Calculated properties

PET-OMat-S (machine-learned potential) run on ordered Ge0.5Si0.5O2 (space group Cmmm) finished: volume = 8.9 Å³/atom